Calculated properties

Calculations on the ligand transfer F* + SiF2Cl2 → Cl* + SiF3Cl, which hands Cl to a top Si atom (originally bonded to 3 O and 1 F) on α-cristobalite SiO2(101), θ(F) = 4.9 nm⁻² (1.63 nm² cell) with ωB97M-V//r2SCAN+rVV10 with a CCSD(T) cluster correction (remark: r2SCAN+rVV10 missed its lab check on barriers) yield a barrier height measured from the adsorbed state of 2.19 eV, a transition-state energy relative to the separated reactants of 1.85 eV, an activation energy of the reverse reaction, measured from the adsorbed products of 2.08 eV and a largest cumulative energy rise from any state to a later one on the reaction and desorption pathway of 2.19 eV.

With r2SCAN, we obtain for Hf on Ge's site next to Si on Ge's site in alpha-quartz GeO2 (P3121) (charge 0, C1 symmetry, local vibrational mode: the 3rd highest of 9, mainly a stretch of O-Si) (remark: its lab check passed, but had no case like this; may lie within the host's longitudinal optical band) an ω_harm of 1011 cm^-1 and a harmonic wavenumber for ²⁸Si → ³⁰Si isotopic substitution at the Si atom of the defect of 1005 cm^-1.

With r2SCAN-D4//ωB97X-D3(BJ), we obtain for the gas-phase ligand exchange TaH3Cp2 + AlCl3 → TaH2Cp2Cl + AlHCl2 (remark: not checked against measurements) a Δ_rH(298 K) of 63.9 kJ/mol.

With r2SCAN-D4/SMD//B3LYP-D4, we obtain for Si–Ge bond oxidation by aqueous H2O2/HCl in the Si(GeH3)3-GeH3 cluster model of SiGe (3 further explicit waters, etchant at 1 mol/L, its parts already together, one-step oxidation) (remark: this method missed its lab check) a relative Gibbs energy of the pre-reactive complex (25 °C, separated reactants as zero) of 27.3 kJ/mol, a G_TS − G_reactants (separated reactants) for forming Si-O and Ge-O, breaking Si-Ge and O-O and transferring 2 H, at 25 °C of 98.7 kJ/mol and a ΔG of the product complex vs. separated reactants (25 °C) of -376.7 kJ/mol.

With optB86b-vdW on r2SCAN geometries, we obtain for Ga on Nb's site in Nb4N3 (I4/mmm) (the lowest of the inequivalent sites) (remark: not checked against measurements) a Ga impurity formation energy, referenced to bulk Ga and bulk Nb of 2.68 eV.

With RPBE//r2SCAN+rVV10, we obtain for the reaction Hf* + 4 F* + 4 CH3OH(g) → Hf vacancy + Hf(OCH3)4(g) + 4 HF(g) at a top Hf atom (originally bonded to 6 F) on (-111)-oriented HfF4 surface (1.78 nm² cell) (remark: r2SCAN+rVV10 missed its lab check on which materials etch) an overall reaction energy per atom removed of 3.26 eV.

With r2SCAN on HSE06 geometries, we obtain for substitutional chromium on the hafnium site (CrHf) in HZO (#7) (polar orthorhombic phase, Hf and Zr in alternate (001) planes, charge -1, spin 3/2, about C1 symmetry, nucleus: O with 1 Cr at 2.00 Å, 1 Hf at 2.03 Å and 1 Zr at 2.15 Å, 2.0 Å from the atom with the most spin) (remark: the sign means little, as η is near 1) a quadrupolar coupling constant χ of oxygen-17 of 2.31 MHz.

With rev-vdW-DF2, we obtain for a pair of identically oriented GaSe monolayers undergoing interlayer slip from AbbA BccB to AbbA CaaC stacking (under a vertical pressure of 8 GPa, sites lettered from the bottom, anions in capitals) (remark: not checked against measurements; sensitive to the choice of valence shells) a shear DW energy (FK model) of 1.548 eV/nm, an energy per unit length of a tensile strain soliton (FK model) of 2.485 eV/nm and a tensile domain wall width (Frenkel-Kontorova model) of 2.80 nm.

With optB88-vdW//rev-vdW-DF2, we obtain for the splitting of adsorbed SiClN(CH3)2 into adsorbed SiN(CH3)2 and one chlorine adatom on the silicon-terminated (210) face of HfSi (axis lengths b < c < a) (remark: not checked against measurements) an energy change of the surface reaction, each species adsorbed on its own of -0.37 eV.

With HSE06, we obtain for a Ge vacancy near the SiO2/Si0.5Ge0.5(001) interface (Si0.5Ge0.5 strained to Si) (3.3 Å into the Si0.5Ge0.5 from interface 2, at a site bonded to 2 Ge + 2 Si) (remark: one site in one model) a total spin moment in charge state -1 of 1 μB, a shortest Si-Ge distance across the vacancy in charge state -1 of 2.92 Å and a Hirshfeld spin moment of the Si atom carrying the most spin, charge state -1 of 0.31 μB.

Calculations on a Ga atom (bonded to 4 O; 2.49 Å from the defect) at interstitial H (charge -1; as a hydroxyl; nearest metals Ga at 2.3 Å, Ga at 2.5 Å, In at 2.5 Å, In at 3.2 Å and In at 3.2 Å) in amorphous In-Ga oxide (In:Ga = 1:1) with r2SCAN (remark: not checked against measurements; a learned potential made the glass; metals trap two of the electrons, and in HSE06 such forms are almost never as stable as charge +1; includes a lasting rearrangement of the glass; without the cell's charged background, about 0.2 eV higher per unit of positive charge; with the core hole its sign may differ) yield a Ga 1s binding energy shift in the initial-state approximation, relative to the Ga mean in the pristine film of -0.01 eV and an initial-state ΔBE(Ga 1s) vs. the same atom without the defect of 0.12 eV.

With PBEsol, we obtain for the Mo solute atom at the (111) surface of iridium (#225) (unreconstructed, with the B step (close-packed, with a triangular microfacet), on the vicinal (332) surface with terraces 12.5 Å wide, one Mo per 8.1 Å of step, with Mo as an adatom on the terrace, in an fcc hollow) (remark: not checked against measurements; on a coarse k-mesh) a relative energy (lowest-energy terrace adatom site set to zero) of 0.21 eV.

Calculations on an ordered monolayer of the carboxylic acid C9H18O2 (R-COOH → RCOO* + ½ H2, R = octyl) on bare Pt(111) with BEEF-vdW on rev-vdW-DF2 geometries (remark: not checked against measurements; a small difference, which magnifies errors) yield a reaction energy per additional molecule as coverage goes from 3.75 to 4.28 nm⁻² (negative if favourable) of -0.9 eV and a reaction energy per additional molecule as coverage goes from 4.28 to 5.00 nm⁻² (negative if favourable) of 0.4 eV.

Calculations on substitutional titanium on the aluminum site (TiAl) in rhombohedral perovskite lanthanum aluminate (net spin 0 μB at charge +1 and 1 μB at charge 0) with HISS (remark: this method missed its lab check) yield a transition level ε(+/0) measured from the VBM of 4.27 eV and a transition level ε(+/0) measured down from the CBM of 1.89 eV.

Calculations on the bond scission of adsorbed CH3C(CH3)NCHCH that gives CH3CCH3* and CHCHN* on the Al-terminated (100) surface of NiAl with rev-vdW-DF2 (remark: not checked against measurements) yield an energy change of the surface reaction, each species adsorbed on its own of -0.75 eV.

Calculations on pyridine adsorbed on bare IrO2(110) (coverage 0.83 per nm², intact) with r2SCAN+rVV10 (remark: the thin slab distorts) yield a net Bader charge of the adsorbate of 0.24 e and an adsorbate-induced work-function shift, Δφ of -1.38 eV.

With r2SCAN, we obtain for an O vacancy with added N near the interface of amorphous Al2O3 on β-Ga2O3(-201) (1.1 Å into the β-Ga2O3 from interface 1) (remark: one site in one model; the same calculation in HSE06 missed its lab check) a charge transition level (CTL) +1/0 with the β-Ga2O3 VBM set to zero of 0.48 eV and a charge transition level (CTL) 0/-1 with the β-Ga2O3 VBM set to zero of 2.16 eV.

Calculations on wet-chemical oxidation of the Ge–Ge bond in the germanium model GeH(OH)2-GeH3 with aqueous H2SO5 as the oxidant (3 further explicit waters, etchant at 1 mol/L, its parts already together, multistep oxidation) with ωB97M-V/C-PCM//B3LYP-D4 (remark: this method missed its lab check; the change with temperature is unreliable; B3LYP-D4 and ωB97M-V disagree, so the saddle may be misplaced; probably too high, as this functional overestimates saddles with a long O-O bond; ωB97M-V's barriers for Ge and SiGe are far above those from measured etch rates) yield a base-10 logarithm of the per-bond Eyring rate in s⁻¹ at 80 °C and a pre-associated etchant concentration of 1 mol L⁻¹ of -5.1 and a base-10 logarithm of the per-bond Eyring rate in s⁻¹ at 130 °C and a pre-associated etchant concentration of 1 mol L⁻¹ of -4.1.

With HSE06 on r2SCAN geometries, we obtain for an O atom (bonded to 2 In and 2 Zn; 3.30 Å from the defect) at an O vacancy holding one H (charge +1; as H on metal; the missing O was bonded to 3 In; nearest metals In at 2.1 Å, In at 2.2 Å, In at 2.5 Å, Zn at 3.1 Å and Zn at 3.1 Å) in amorphous In-Zn oxide (In:Zn = 2:1) (remark: such values missed their lab check; a learned potential made the glass) a nuclear quadrupole coupling constant C_Q of ¹⁷O of -2.58 MHz.

Calculations on the reaction Al-N-H* + TaCl5 → Al-N-TaCl4* + HCl (next cycle's ligand exchange; following N-H* + AlMe3 → N-AlMe2* + CH4 and then N-AlMe2* + NH3 → N-AlMe(NH2)* + CH4 and then N-AlMe(NH2)* + NH3 → N-Al(NH2)2* + CH4; the grafted Al is bonded to one N and two NH2 of the surface) on β-phase Si3N4(0001) at coverages of 6.0 NH2 nm⁻² and 6.0 NH nm⁻² (1.50 nm² cell) with transition-state theory on HSE06-D3(BJ)//r2SCAN+rVV10 (remark: r2SCAN+rVV10 missed its lab check on barriers; a higher saddle may lie on the way; other bonds change too; the products lie above the transition state) yield a log10 surface reaction rate constant (s⁻¹, from the adsorbed state, 100 °C) of 3.0, a log10 surface reaction rate constant (s⁻¹, from the adsorbed state, 200 °C) of 5.3, a log10 surface reaction rate constant (s⁻¹, from the adsorbed state, 300 °C) of 6.8 and a log10 surface reaction rate constant (s⁻¹, from the adsorbed state, 400 °C) of 7.8.

Calculations on Ca on Al's site in wurtzite AlN (P63mc) (charge +1, spin 1, about Cs symmetry, nucleus: Al with 4 N at 1.87 to 1.90 Å, 4.54 Å from the atom with the most spin, mean of 2 alike) with PBEsol on HSE06 geometries yield a quadrupole coupling constant C_Q(²⁷Al) of -2.21 MHz and a spin density integrated over the atom's Voronoi cell of 0.005 electrons.

Calculations on the cleavage of the Ge–Ge bond in the Ge cluster model Ge(OH)F2-GeH3 by aqueous OH⁻ (3 further explicit waters, etchant at 1 mol/L, associative path) with PBE0-D3(BJ)/SMD//B3LYP-D4 (remark: this method missed its lab check) yield a ΔG of the product complex vs. separated reactants (25 °C) of -43.3 kJ/mol.

With rev-vdW-DF2, we obtain for CH3CHI on Cl/Mo(110) at an Cl precoverage of 8.9 atoms/nm² (1.12 nm² cell) (remark: the layer rearranges into a higher form than its reference, and a lower one may exist) a nearest-neighbour C_ads–Mo_surf distance of 2.25 Å, a maximum C-H bond length within the adsorbate of 1.10 Å, a C–C bond distance in the adsorbate of 1.52 Å and a r(C–I) within the adsorbate of 2.24 Å.

Calculations on gaseous SnH2(OMe) (name: dihydrido(methoxo)tin) with binary-encounter-Bethe (BEB) theory on Hartree-Fock orbitals with an ωB97M-V threshold (remark: this method missed its lab check) yield a maximum total electron-impact ionization cross section of 8.97 Å².